Computed values

At the LDA level, orthorhombic NbTa₂C₃ in No. 71 shows a DOS within ~0.4 eV of E_F of 0.337 states/eV per atom.

At the PBE level, the (112̄0) rhombohedral CSi₃ surface in No. 160 (8.5 Å film) (remark: doubtful: it includes the strain energy of another functional's geometry) shows a surface formation energy of 0.82 J m-2.

At the r²SCAN level, a neutral Ga vacancy (site 3 of 4) in Ga4AlP4As in Cm (30-atom cell) shows a mean outward relaxation of the nearest neighbours around the defect of -0.079 angstrom and a largest atomic shift in the host crystal of 0.123 angstrom.

At the PBEsol level, a sheet of Hf3S3Te2Se shows an electron affinity of 4.82 eV.

At the PBE level, the (010) monoclinic GaInPAs surface in No. 6 (6.1 Å film) (remark: doubtful: it includes the strain energy of another functional's geometry) shows a surface formation energy of 0.61 J m-2.

At the PET-OMat-S+D3(BJ) (machine-learned potential) level, a sheet of InTe in P63/mmc (2 layers) shows an energy of cleavage of 0.31 J m-2.

At the SCAN level, the (112̄0) trigonal MgCdS₂ surface in No. 156 (8.2 Å film) shows an electron affinity of 3.66 eV.

At the vdW-DF-C09 level, the (001) surface of NbS2 in P42/mnm (4.9 Å film) shows a DOS within ~0.2 eV of E_F of 0.471 states/eV per atom.